When monoclinic CsPN2 (C2/c) is calculated with r2SCAN, the average Bader charge of Cs is 0.86 e, the average Bader charge of P is 3.48 e and the average Bader charge of N is -2.17 e. We ran r2SCAN on monoclinic LaCu3Si2 (C2/m) and found that its average Bader charge of La is 1.48 e, its average Bader charge of Cu is -0.20 e and its average Bader charge of Si is -0.45 e. When tetragonal Mo2RhPd (P4/mmm) is calculated with r2SCAN, the average Bader charge of Mo is 0.63 e, the average Bader charge of Rh is -0.65 e and the average Bader charge of Pd is -0.62 e. We ran r²SCAN+rVV10 on AmSb (Fm-3m) and found that its average Bader charge of Am is 1.30 e and its average Bader charge of Sb is -1.30 e. When KY2Ti2O5S2 (P4/mmm) is calculated with r2SCAN, the average Bader charge of K is 0.82 e, the average Bader charge of Y is 2.14 e, the average Bader charge of Ti is 2.17 e, the average Bader charge of O is -1.31 e and the average Bader charge of S is -1.46 e. When Ga4AlSb5 (R3m) is calculated with r²SCAN+rVV10, the average Bader charge of Ga is 0.37 e, the average Bader charge of Al is 1.81 e and the average Bader charge of Sb is -0.66 e. When rhombohedral PbAt2 (R-3m) is calculated with r²SCAN+rVV10, the average Bader charge of Pb is 0.86 e and the average Bader charge of At is -0.43 e. We ran r²SCAN+rVV10 on C2H6ClN3OS (P21/c) and found that its average Bader charge of C is 0.79 e, its average Bader charge of H is 0.49 e, its average Bader charge of O is -1.25 e, its average Bader charge of N is -0.98 e, its average Bader charge of S is 0.41 e and its average Bader charge of Cl is -0.76 e. When rhombohedral LaYTe2 (R-3m) is calculated with r²SCAN+rVV10, the average Bader charge of La is 1.43 e, the average Bader charge of Y is 1.67 e and the average Bader charge of Te is -1.55 e. We ran r2SCAN on hexagonal Ta4AlGeC2 (P-6m2) and found that its average Bader charge of Ta is 1.27 e, its average Bader charge of Al is -0.15 e, its average Bader charge of Ge is -0.95 e and its average Bader charge of C is -2.00 e. We ran r2SCAN on monoclinic Ba2Pd2In3 (C2/m) and found that its average Bader charge of Ba is 1.17 e, its average Bader charge of Pd is -0.94 e and its average Bader charge of In is -0.15 e. We ran r2SCAN on NaBiWMoO8 (I-4) and found that its average Bader charge of Na is 0.90 e, its average Bader charge of Bi is 2.16 e, its average Bader charge of W is 2.98 e, its average Bader charge of Mo is 2.76 e and its average Bader charge of O is -1.10 e. When cubic ZnAl7 (Fm-3m) is calculated with r2SCAN, the average Bader charge of Zn is -0.65 e and the average Bader charge of Al is 0.09 e. We ran r2SCAN on tetragonal Mo4FeB3 (I4/mcm) and found that its average Bader charge of Mo is 0.65 e, its average Bader charge of Fe is 0.29 e and its average Bader charge of B is -0.97 e. We ran r2SCAN on tetragonal HfTi2Ga (P4/mmm) and found that its average Bader charge of Hf is 0.36 e, its average Bader charge of Ti is 0.61 e and its average Bader charge of Ga is -1.57 e. When monoclinic Sr2GdMoO6 (P21/c) is calculated with r²SCAN+U, the average Bader charge of Sr is 1.62 e, the average Bader charge of Gd is 2.11 e, the average Bader charge of Mo is 2.67 e and the average Bader charge of O is -1.33 e. When monoclinic C7H9AuCl2N (C2/m) is calculated with r²SCAN+rVV10, the average Bader charge of N is -1.25 e, the average Bader charge of H is 0.06 e, the average Bader charge of Au is 0.60 e, the average Bader charge of C is 0.13 e and the average Bader charge of Cl is -0.42 e. When trigonal BaMg5Bi4 (P-3m1) is calculated with r²SCAN+rVV10, the average Bader charge of Ba is 1.29 e, the average Bader charge of Mg is 1.52 e and the average Bader charge of Bi is -2.23 e. We ran r2SCAN on Fe5Ni3 (Fmmm) and found that its average Bader charge of Fe is 0.21 e and its average Bader charge of Ni is -0.36 e. When cubic YScMgGa (F-43m) is calculated with r2SCAN, the average Bader charge of Y is 1.20 e, the average Bader charge of Sc is 1.20 e, the average Bader charge of Mg is 0.24 e and the average Bader charge of Ga is -2.65 e. When monoclinic SrLu2F8 (C2/m) is calculated with r2SCAN, the average Bader charge of Sr is 1.76 e, the average Bader charge of Lu is 2.37 e and the average Bader charge of F is -0.81 e. We ran r2SCAN on orthorhombic YAg5Zn2 (Immm) and found that its average Bader charge of Y is 1.71 e, its average Bader charge of Ag is -0.31 e and its average Bader charge of Zn is -0.09 e. We ran r2SCAN on orthorhombic Hf2SnF11 (Ibam) and found that its average Bader charge of Hf is 2.95 e, its average Bader charge of Sn is 2.35 e and its average Bader charge of F is -0.75 e. We ran r²SCAN+rVV10 on monoclinic K3ScTe3 (C2/m) and found that its average Bader charge of K is 0.81 e, its average Bader charge of Sc is 1.64 e and its average Bader charge of Te is -1.35 e. When AcGaWO6 (P312) is calculated with r2SCAN, the average Bader charge of Ga is 2.03 e, the average Bader charge of Ac is 2.44 e, the average Bader charge of W is 3.16 e and the average Bader charge of O is -1.27 e. When tetragonal Rh2CuGe (P4/mmm) is calculated with r2SCAN, the average Bader charge of Rh is -0.37 e, the average Bader charge of Cu is 0.26 e and the average Bader charge of Ge is 0.48 e. We ran r²SCAN+rVV10 on C15H11Br2N3Zn (C2/c) and found that its average Bader charge of Zn is 1.17 e, its average Bader charge of C is 0.21 e, its average Bader charge of N is -1.34 e, its average Bader charge of H is 0.10 e and its average Bader charge of Br is -0.66 e. We ran r²SCAN+rVV10 on monoclinic NaPuI4 (C2/m) and found that its average Bader charge of Na is 0.86 e, its average Bader charge of Pu is 1.76 e and its average Bader charge of I is -0.66 e. When La2NiMnO6 (Fm-3m) is calculated with r²SCAN+U, the average Bader charge of La is 2.17 e, the average Bader charge of Ni is 1.37 e, the average Bader charge of Mn is 1.98 e and the average Bader charge of O is -1.28 e. When triclinic TlSnVF6 (P1) is calculated with r²SCAN+U, the average Bader charge of Tl is 0.91 e, the average Bader charge of Sn is 1.62 e, the average Bader charge of V is 2.09 e and the average Bader charge of F is -0.77 e. When trigonal Cs3LuSb2O6 (P-3m1) is calculated with r2SCAN, the average Bader charge of Cs is 0.82 e, the average Bader charge of Lu is 2.27 e, the average Bader charge of Sb is 1.71 e and the average Bader charge of O is -1.36 e. When rhombohedral Sc3Hf4NbN8 (R-3m) is calculated with r2SCAN, the average Bader charge of Sc is 1.77 e, the average Bader charge of Hf is 2.16 e, the average Bader charge of Nb is 1.66 e and the average Bader charge of N is -1.95 e.